Computed values

formula  space group  system  theory  result
Tb6BeI12  R-3  -  DFT (r2SCAN)  ρ 5.53 g/cm3; ΔE vs. competing phases 25 meV per atom
WRe  P4/nmm  (114) surface  DFT (r2SCAN)  surface formation energy 3.41 J/m^2